Calculated properties

hexagonal ZrTaN2 [P-6m2, hexagonal]
functional: MACE-MPA-0 (machine-learned potential)
shear modulus (VRH average): 150.6 GPa
polycrystalline Young's modulus (Hill): 385.8 GPa
elastic stiffness coefficient c11: 515.7 GPa
elastic stiffness coefficient c12: 194.3 GPa
elastic stiffness coefficient c13: 176.1 GPa
elastic stiffness coefficient c33: 517.0 GPa

cubic PtPdSi [F-43m, cubic]
functional: PET-OMat-S (machine-learned potential)
shear modulus (VRH average): 35.23 GPa
polycrystalline Young's modulus (Hill): 98.95 GPa
elastic stiffness coefficient c11: 207.1 GPa
elastic stiffness coefficient c12: 155.1 GPa
elastic stiffness coefficient c44: 43.22 GPa
polycrystalline Poisson's ratio ν (Hill average): 0.404

trigonal YGa2N3 [P-3m1, trigonal]
functional: LDA
shear modulus (VRH average): 93.21 GPa
polycrystalline Young's modulus (Hill): 243.4 GPa
elastic stiffness coefficient c11: 369.3 GPa
elastic stiffness coefficient c12: 146.9 GPa
elastic stiffness coefficient c13: 106.6 GPa

trigonal Y2InN3 [P-3m1, trigonal]
functional: PET-OMat-S (machine-learned potential)
shear modulus (VRH average): 85.17 GPa
polycrystalline Young's modulus (Hill): 215.3 GPa
elastic stiffness coefficient c11: 293.8 GPa
elastic stiffness coefficient c12: 94.09 GPa
elastic stiffness coefficient c13: 77.87 GPa
elastic stiffness coefficient c33: 280.6 GPa

orthorhombic Ta2NbC3 [Immm, orthorhombic]
functional: SevenNet-0 (machine-learned potential)
shear modulus (VRH average): 131.3 GPa
polycrystalline Young's modulus (Hill): 344.9 GPa
polycrystalline Poisson's ratio ν (Hill average): 0.313
longitudinal wave speed cL in a polycrystal: 6.341 km/s
polycrystalline shear wave velocity: 3.308 km/s
elastic-constant Debye temperature TD: 490.8 K

cubic elemental iron [Fm-3m, cubic]
functional: PET-OMat-S (machine-learned potential)
shear modulus (VRH average): 99.83 GPa
polycrystalline Young's modulus (Hill): 229.1 GPa
elastic stiffness coefficient c11: 168.1 GPa
elastic stiffness coefficient c12: 78.25 GPa
elastic stiffness coefficient c44: 169.0 GPa
experiment: Fe (Im-3m): shear modulus = 80 GPa (99.9+% purity), Young's modulus = 211.4 GPa (293 K, soft iron)

tetragonal InNaS [P4/mmm, tetragonal]
functional: SevenNet-0 (machine-learned potential)
shear modulus (VRH average): 9.05 GPa
polycrystalline Young's modulus (Hill): 23.10 GPa
elastic stiffness coefficient c11: 30.56 GPa
elastic stiffness coefficient c12: 17.14 GPa
elastic stiffness coefficient c13: -2.77 GPa
elastic stiffness coefficient c33: 73.41 GPa

tetragonal CaSnO2 [P4mm, tetragonal]
functional: PBEsol
shear modulus (VRH average): 11.83 GPa
polycrystalline Young's modulus (Hill): 31.77 GPa
elastic stiffness coefficient c11: 75.90 GPa
elastic stiffness coefficient c12: 73.50 GPa
elastic stiffness coefficient c13: 18.76 GPa

tetragonal Ga3As2P [I-4m2, tetragonal]
functional: PET-OMAD-S+D3(BJ) (machine-learned potential)
shear modulus (VRH average): 38.87 GPa
polycrystalline Young's modulus (Hill): 99.33 GPa
elastic stiffness coefficient c11: 136.8 GPa
elastic stiffness coefficient c12: 30.25 GPa
elastic stiffness coefficient c13: 57.21 GPa
elastic stiffness coefficient c33: 107.6 GPa

monoclinic YSc4In2N7 [Cm, monoclinic]
functional: MACE-MPA-0+D3(BJ) (machine-learned potential)
shear modulus (VRH average): 121.7 GPa
polycrystalline Young's modulus (Hill): 298.6 GPa
polycrystalline Poisson's ratio ν (Hill average): 0.227
longitudinal wave speed cL in a polycrystal: 7.667 km/s
polycrystalline shear wave velocity: 4.555 km/s
elastic-constant Debye temperature TD: 654.8 K

AlB2-type ThNi2
functional: MACE-MPA-0 (machine-learned potential)
shear modulus (VRH average): 11.01 GPa
polycrystalline Young's modulus (Hill): 31.94 GPa
elastic stiffness coefficient c11: 133.5 GPa
elastic stiffness coefficient c12: 122.1 GPa
elastic stiffness coefficient c13: 86.11 GPa
elastic stiffness coefficient c33: 132.5 GPa

tetragonal La2FeAlO6 [P4/mmm, tetragonal]
functional: MACE-MPA-0 (machine-learned potential)
shear modulus (VRH average): 103.1 GPa
polycrystalline Young's modulus (Hill): 259.4 GPa